{"formula": "uncovered (110) face of molybdenum", "case": "C atom (bonded to H and 2 C, and to 2 Mo of the surface; C-C 1.48 to 1.52 Å, C-surface Mo 2.24 to 2.61 Å) of intact adsorbed CoCp2, coverage 0.89 per nm²", "xc": "r2SCAN on r2SCAN+rVV10 geometries", "remark": "partly dissociated, with a bond stretched by over 18%", "initial-state Bader charge of C (no core hole) [e]": -0.35, "QTAIM charge of C in the presence of the core hole, including the hole's charge [e]": -1.19, "change in adsorbate Bader electron population from the ground state to the core-hole state (overestimates electron transfer)": 0.86}
{"formula": "monoclinic P21/c phase of Hf₀.₅Zr₀.₅O₂ with 3.12 cat.% Sr, a compensating O-vacancy site fraction of 1.56% and an uncompensated one of 3.12%", "case": "stress-free, one quasi-random Zr16Hf15SrO61 cell", "xc": "DFT-r2SCAN", "remark": "not checked against measurements", "mean static dielectric constant at fixed strain": 19.3, "mean optical dielectric constant": 5.17, "smallest principal value of εr^S (static)": 16.0, "middle eigenvalue of the static dielectric tensor at fixed strain": 20.2, "highest principal static k value at fixed strain": 21.8}
{"formula": "β-Si₃N₄(0001) with 6.0 F per nm² and 6.0 NH per nm²", "case": "recoil ejection of H from the surface, kick 25° from the outward normal at a random open azimuth to the H atom, which has 1 H-N bond to the surface and lies 0.45 Å below the highest atom, 1.50 nm² cell at 0 K, one trajectory after a recoil of 5.845 eV", "xc": "r2SCAN molecular dynamics", "vertical rise Δz of H at 2.02 fs [Å]": 0.55, "vertical rise Δz of H at 5.49 fs [Å]": 1.04, "vertical rise Δz of H at 42.12 fs [Å]": 1.52, "vertical rise Δz of H at 49.06 fs [Å]": 2.05, "vertical rise Δz of H at 54.45 fs [Å]": 2.51, "vertical rise Δz of H at 60.73 fs [Å]": 3.03}
{"formula": "beta-Ga2O3", "sg": "C2/m", "case": "Zr on Ga's site next to interstitial O, charge 0, spin 1/2, on the Ga site with 6 O at a mean 2.00 Å, about C1 symmetry, nucleus: Ga with 6 O at 1.86 to 2.18 Å, 3.35 Å from the atom with the most spin", "xc": "r2SCAN on HSE06 geometries", "remark": "this charge is never the stable one", "⁶⁹Ga nuclear quadrupole coupling eQV_zz/h [MHz]": -24.5, "spin density integrated over the atom's Voronoi cell [electrons]": -0.002}
{"formula": "quartz (SiO₂)", "sg": "No. 154", "case": "Mg–Li defect pair (Mg_Si–Liᵢ), net spin 1 μB at charge 0 and 0 μB at charge -1", "xc": "HISS", "remark": "the carrier changes its orbital on the way; from an extrapolated curve; such barriers missed their lab check, and real ones can be far lower", "classical barrier to hole trapping by the defect in charge state -1, from configuration-coordinate curves [eV]": 0.28}
{"formula": "gas-phase abstraction Ru(cod)(CO)3 + CH3 → Ru(cyclo[CH2CH2CHCHCH2CHCHCH])(CO)3 + CH4", "case": "cod: 1,5-cyclooctadiene", "xc": "PW6B95-D3(BJ)//ωB97X-D3(BJ)", "remark": "the same calculation in ωB97M-V missed its lab check on transition metals' reaction enthalpies", "molar reaction enthalpy ΔrH at T = 298 K [kJ/mol]": -96.5}
{"formula": "the aqueous oxidation of the Ge-Si bond of Ge(SiH3)3-SiH3 (a cluster model of SiGe) by ClO⁻", "case": "3 further explicit waters, etchant at 1 mol/L, multistep oxidation", "xc": "PBE0-D3(BJ)/SMD//B3LYP-D4", "remark": "this method missed its lab check; the change with temperature is unreliable; only the oxidant's O transfer was searched, and its Cl transfer may be much faster; ωB97M-V's barriers for Ge and SiGe are far above those from measured etch rates", "base-10 logarithm of the per-bond Eyring rate in s⁻¹ at 80 °C and an etchant concentration of 1 mol L⁻¹": 3.7}
{"formula": "diamond cubic Si", "sg": "No. 227", "case": "interstitial C, net spin 1 μB at charge +1 and 0 μB at charge 0", "xc": "HISS", "remark": "such barriers missed their lab check, and real ones can be far lower", "height of the crossing point above the initial-state minimum in the configuration coordinate diagram, electron capture at q = +1 [eV]": 1.07, "Eb (Marcus), electron capture, q = +1 [eV]": 1.07, "classical barrier to hole trapping by the defect in charge state 0, from configuration-coordinate curves [eV]": 0.34, "Marcus hole-capture barrier, q = 0 [eV]": 0.26}
{"formula": "amorphous 5:1:6 indium-gallium-zinc oxide", "case": "In atom (bonded to 6 O; 3.82 Å from the defect) at interstitial H (charge -1; as H on metal; nearest metals Zn at 1.6 Å, In at 2.0 Å, In at 3.3 Å, In at 3.3 Å and Zn at 3.4 Å)", "xc": "HSE06 on r2SCAN geometries", "remark": "such values missed their lab check, which had only other elements; a learned potential made the glass; usually not the lowest form at this charge", "quadrupole coupling constant C_Q of ¹¹⁵In [MHz]": 185}
{"formula": "monoclinic HfO₂", "case": "Al–vacancy defect pair (Al_Hf–V_O), on the O site with 4 Hf neighbours at a mean 2.20 Å, net spin 0 μB at charge -1 and 1 μB at charge -2", "xc": "DFT-r2SCAN", "remark": "the pair isn't bound at some charges; one charge would lose its carrier to a band; this method missed its lab check", "ε(2-/-) − Ev [eV]": 4.74, "Ec − ε(2-/-) [eV]": -0.15}
{"formula": "gaseous MgCp(NEt2)", "case": "name: (cyclopentadienyl)(diethylamido)magnesium", "xc": "B2GP-PLYP-D3(BJ)//ωB97X-D3(BJ)", "remark": "not checked against measurements", "vertical ionization energy [eV]": 7.01, "IE_ad [eV]": 6.76}
{"formula": "gaseous Ir(O)H2", "case": "name: dihydridooxoiridium", "xc": "binary-encounter-Bethe (BEB) theory on G0W0 levels//ωB97X-D3(BJ)", "remark": "not checked against measurements", "total ionisation cross section σ_ion for 10 eV electrons [Å²]": 0.0479, "total ionisation cross section σ_ion for 12 eV electrons [Å²]": 0.494, "total ionisation cross section σ_ion for 15 eV electrons [Å²]": 1.43, "total ionisation cross section σ_ion for 20 eV electrons [Å²]": 3.44, "total ionisation cross section σ_ion for 30 eV electrons [Å²]": 6.01, "total ionisation cross section σ_ion for 50 eV electrons [Å²]": 8.07}
{"formula": "bond-breaking attack by aqueous F⁻ on the Si–O bond of the Sn-silicate model cluster SiF₃–OSn(OH)₃", "case": "3 further explicit waters, etchant at 1 mol/L, associative path", "xc": "PBE0-D3(BJ)/SMD//B3LYP-D4", "remark": "this method missed its lab check; in ωB97M-V/SMD it lies below a neighboring minimum, so is no barrier from that side; includes the metal's uptake of water; the metal may hold too few waters; forms with a further bridge, which can be much lower, were left out", "G(TS4) − G(separated reactants) for H transfer at 25 °C [kJ/mol]": -58.4}
{"formula": "reaction Ru(PhEt)(chd)* → Ru(cyclo[C(CH2CH2)CHCHCHCHCH])(chd)* + H* on Ru(10-15) precovered with 5.9 O per nm²", "case": "1.69 nm² cell, PhEt: ethylbenzene, chd: 1,3-cyclohexadiene", "xc": "harmonic transition-state theory on optB88-vdW//rev-vdW-DF2", "remark": "the same calculation in rev-vdW-DF2 missed its lab check on clean surfaces' barriers; a bond is so stretched that an adsorbate may be little more than its pieces; the layer rearranges into a higher form than its reference, and a lower one may exist; the search may have missed a lower arrangement of the layer; may be too fast, as any rise to the separated fragments isn't counted", "log10 k_fwd (s⁻¹) at 200 °C": 5.6, "log10 k_fwd (s⁻¹) at 300 °C": 6.8, "log10 k_fwd (s⁻¹) at 400 °C": 7.6}
{"formula": "corundum (Al₂O₃)", "case": "Co on the Al site, charge -2, spin 1, about C3 symmetry, nucleus: Co with 6 O at 2.04 to 2.18 Å, part of the defect and with the most spin", "xc": "DFT-HSE06", "remark": "transition-metal guests' couplings missed their lab check; the orbital term is left out, and may be large", "⁵⁹Co principal hyperfine coupling constant (smallest in magnitude) [MHz]": -179, "⁵⁹Co HFC principal value Aii of intermediate magnitude [MHz]": -179, "principal value of A(⁵⁹Co) with the largest absolute value [MHz]": -192, "core contribution to the ⁵⁹Co Fermi-contact hyperfine constant [MHz]": -234}
{"formula": "amorphous In-Ga oxide (In:Ga = 1:5)", "case": "O atom (neighbours Ga at 1.87 Å (which has 4 O), Ga at 1.97 Å (4 O), In at 2.27 Å (5 O), In at 2.47 Å (6 O); 1.48 Å from the defect) at an O vacancy (charge +2; the missing O was bonded to 3 Ga; nearest metals Ga at 1.6 Å, Ga at 2.0 Å, Ga at 2.1 Å, In at 2.9 Å and Ga at 3.6 Å)", "xc": "r2SCAN ΔSCF", "remark": "not checked against measurements; a learned potential made the glass; without the cell's charged background, about 0.2 eV higher per unit of positive charge", "core-electron binding energy shift ΔCEBE of O 1s from the O mean in the defect-free film [eV]": 0.69}
{"formula": "near-interface oxygen interstitial in a-Al₂O₃/bixbyite-In₂O₃(001)", "case": "2.7 Å into the amorphous Al2O3 from interface 2, bonded to 1 Al + 1 In + 1 O at charge +2, bonded to 3 Al at charge -2, Fermi level at the VBM of bixbyite In2O3, against O2 molecules", "xc": "DFT-HSE06", "remark": "one site in one model; not converged with the cell's size; its depth differs with its charge; not checked against measurements", "E^f (q = +2) [eV]": -1.75}
{"formula": "hexagonal CdSe", "case": "Sc on the Cd site, with the pure elements as reservoirs", "xc": "rev-vdW-DF2 with HSE06 band edges", "remark": "not checked against measurements", "formation energy with the Fermi level at midgap [eV]": -2.50, "most stable charge state with the Fermi level at midgap [e]": 1}
{"formula": "rutile SnO2", "sg": "P42/mnm", "case": "In on Sn's site next to Nb on Sn's site, charge +1, spin 1/2, about Cs symmetry, nucleus: O with 2 Sn at 2.16 to 2.18 Å and 1 In at 2.28 Å, with the most spin", "xc": "DFT-HSE06", "l = 1 component of the spin population in the atom's PAW sphere [electrons]": 0.712}
{"formula": "gas-phase dissociation Hf(OMe)4(py) → Hf(OMe)3(py) + OCH3", "case": "py: pyridine", "xc": "PBE0-D3(BJ)//ωB97X-D3(BJ)", "remark": "not checked against measurements", "BDE(0 K) [eV]": 4.03}
{"formula": "hexagonal La₂O₃", "case": "Hf–Sr defect pair (Hf_La–Sr_La), in its lowest form at each charge", "xc": "DFT-HSE06", "remark": "depends on the cell's size; not checked against measurements", "pressure derivative of the (-1/-2) level position above the valence-band maximum [meV/GPa]": 26, "rate of change with pressure of EC − ET for the (-1/-2) level [meV/GPa]": -20}
{"formula": "wurtzite ZnO", "case": "C on the O site, net spin 0 μB at charge +6 and 1 μB at charge +5, in a metastable form at charge +6", "xc": "DFT-r2SCAN", "remark": "one charge is never the lowest (negative U); an unsure charge correction; one charge would lose its carrier to a band; this method missed its lab check", "ε(5+/6+) − Ev [eV]": -0.09, "Ec − ε(5+/6+) [eV]": 1.35}
{"formula": "GaSb (F-43m) with Si on 1.56% of the Ga sites (2.7×10²⁰ cm⁻³)", "case": "periodic array of neutral dopants, at the undoped r2SCAN+rVV10 lattice, no spin-orbit coupling", "xc": "TASK on r2SCAN geometries", "remark": "not checked against measurements", "theoretical bandgap of the undoped material [eV]": 0.906}
{"formula": "glassy ZrSiO₄", "case": "one triplet O2 molecule, at one cell's bottleneck, in a ring of 5 Zr, 4 Si and 9 O atoms, centred 2.01 Å from the nearest atom of the undisturbed glass, closest contact O to O 2.44 Å", "xc": "r2SCAN+rVV10", "remark": "a learned potential made the glass; bonds of the glass change; the search can miss sites where the gas takes an electron or reacts", "jump length across the barrier [Å]": 5.0, "largest net host-atom displacement for the hop across the barrier [Å]": 0.2, "Em of that single hop from its higher-energy site (coarser settings) [eV]": 0.72, "Em of that single hop from its lower-energy site (coarser settings) [eV]": 0.72}